We ran r2SCAN+rVV10 on antipolar orthorhombic (Pbca) ZrO2 doped with 6.25 cat.% Ti (film constrained in plane to the (111) net of the polar phase, biaxially strained by 0%, own lowest-energy orientation, alloy modeled by one Zr30Ti2O64 SQS) (remark: not checked against measurements) and found that its min(apc, bpc, cpc) is 5.020 Å, its intermediate-length cell edge in the pseudocubic setting is 5.070 Å and its longest cell edge in the pseudocubic setting is 5.252 Å.
We ran RPBE at r2SCAN's lattice on B on Si's site next to Mg on Si's site in alpha-quartz SiO2 [P3221] (charge -1, C1 symmetry) and found that its average distance between the defect B atom and 3 neighboring O atoms is 1.373 Å.
We ran RPBE//r2SCAN+rVV10 on the removal of one surface atom as H2O(g) on fluorinated α-Al2O3(0001), with 15.3 bridging F per nm², after adsorbing 5.8 HF per nm² (1.37 nm² cell) (remark: not checked against measurements; a rebuilt layer, which a real surface needn't reach; an upper bound) and found that its ΔE_rem (minimum over sites found, any ligands supplied by the surface) is 1.14 eV.
We ran ωB97M-V//ωB97X-D3(BJ) on gaseous TaCl4(OSiMe3) (name: tetrachloro(trimethylsiloxo)tantalum) and found that its Ta 5d character of the added electron's orbital in the geometry-optimised anion is 69 %, its Cl 3p character of the added electron's orbital in the geometry-optimised anion is 24 %, its proportion of the added electron's orbital lying outside the occupied shells of the free atoms at the optimized anion geometry is 7 % and its root-mean-square orbital radius r_rms of the excess electron (relaxed anion) is 1.7 Å.
We ran optB88-vdW//r2SCAN+rVV10 on MoCl5 adsorbed on a full inhibitor layer of 3-hexyne (bound by hexyne → C6H9* + ½ H2; 3.2 per nm²), less one molecule per cell, on Ru (0001), bare (1.57 nm² surface unit cell) (remark: not checked against measurements) and found that its adsorption energy for molecular (undissociated) adsorption, negative if favorable is -2.20 eV.
We ran HSE06 on the Ru_i defect in bixbyite indium sesquioxide (in the lowest-energy configuration along its migration path) (remark: not checked against measurements) and found that its relaxation volume for q = +2, EF at the VBM is 9.0 Å3 and its relaxation volume (charge state +2, electron reservoir at the CBM) is 20.9 Å3.
When the gas-phase reaction TaCl(NMe2)4 → TaCl(NMe2)3 + NMe2 is calculated with PBE0-D3(BJ) (remark: not checked against measurements), the DH_298 (bond dissociation enthalpy) is 279.0 kJ mol⁻¹ and the reaction entropy change at 298 K, 1 bar is 202 J/(mol K).
We ran ωB97M-V/SMD//B3LYP-D4 on the first transition state in the aqueous cleavage of the Si-O bond of Si(OSiH3)(CH3)2-OSiH3 (a cluster model of a low-k organosilicate) by HF (3 further explicit waters, etchant at 1 mol/L, associative path; at this point: Si-F forms and 2 H transfers) and found that its WBI(Si–O_leaving) is 0.65, its IAO-derived charge of the silicon center is 1.69 e, its IAO partial charge of the leaving oxygen atom is -0.98 e and its Wiberg bond index (WBI) for the incipient Si–F bond is 0.35.
We ran HSE06 on r2SCAN geometries on an O atom (bonded to 1 In and 2 Ga at 1.82 to 2.15 Å) (the lower in coupling of 2 such) in non-crystalline In-Ga oxide of metal composition In:Ga = 3:1 (quenched structure 4, no defects) (remark: such values missed their lab check; a learned potential made the glass) and found that its ¹⁷O quadrupole coupling constant (C_Q) is -5.53 MHz.
When wurtzite Al0.75Sc0.25N with B on 8.33% of the cation sites ((0001) film at -2% biaxial strain, one quasi-random Al32Sc12B4N48 cell) is calculated with LDA (remark: the same calculation in HSE06 missed its lab check), the calculated bandgap energy (counting any defect levels) is 2.36 eV.
When Zr at the coincidence interface between Ru(0001) and β-Si3N4(0001) (1.58 nm² of interface per solute atom, surface cell ratio 25:3, relative rotation 30°, residual Si3N4 strain 2.6% / 2.6%) is calculated with GGA-PBEsol (remark: not checked against measurements; an idealized interface, with no sites tried inside the Si3N4), the segregation energy at the most stable site, relative to a substitutional site in bulk Ru (negative = favorable segregation) is -2.40 eV.
When an O atom (bonded to 2 Ga and 1 Zn at 1.84 to 1.97 Å) in a-InGaZnO (In:Ga:Zn = 1:2:1) (quenched structure 2, no defects) is calculated with r2SCAN with semicore states (remark: such values missed their lab check; a learned potential made the glass; the sign means little, as η is near 1), the ¹⁷O quadrupole coupling constant (C_Q) is 5.50 MHz.
When the Ni–Ge pair (neutral atoms, isolated) (for the lowest-energy unrestricted determinant found) is calculated with scalar-relativistic ωB97M-V (remark: unlike r2SCAN's), the net unpaired electron count at an internuclear distance of 0.4 Å is 0.00 and the net unpaired electron count at an internuclear distance of 0.8 Å is 0.00.
When the reaction O-H* + SiMe3(NMe2) → O-SiMe3* + HNMe2 (first ligand exchange) on hydroxylated (0001) surface of wurtzite-type ZnO, bearing 5.6 bridging OH groups per square nanometre (surface cell area 1.08 nm²) is calculated with r2SCAN+rVV10 (remark: the polar slab has an unscreened field), the Si-O bond length of the newly formed bond in the product is 1.63 Å.
When the reaction Ga(CH3)3(g) + H* → Ga(CH3)2* + CH4(g) (exchange with a surface group; the molecule's C atom bonds to the surface group's H atom, and the rest of the molecule stays on the surface) at a surface N atom on H-precovered GaN(000-1) (0.75 ML H coverage, 1.05 nm² surface cell) is calculated with r2SCAN+rVV10, the d(C–H) at the TS (bond formed) is 1.30 Å, the TS bond length of the Ga–C bond that is cleaved is 2.39 Å, the TS bond length of the N–H bond that is cleaved is 1.48 Å and the lower bound on the imaginary vibrational wavenumber of the transition state is 1094 1/cm.
When the aqueous equilibrium [Hf(OH)6]²⁻ + Cl⁻ + H⁺ ⇌ [HfCl(OH)5]²⁻ + H2O is calculated with DLPNO-CCSD(T)/CBS//B3LYP-D4 plus ωB97M-V/SMD solvation with no outer waters and a literature proton hydration energy (remark: not checked against measurements, and ωB97M-V/SMD's mean absolute error on binding constants is 8.1 log units), the common logarithm of the reaction equilibrium constant at 25 °C is 16.2.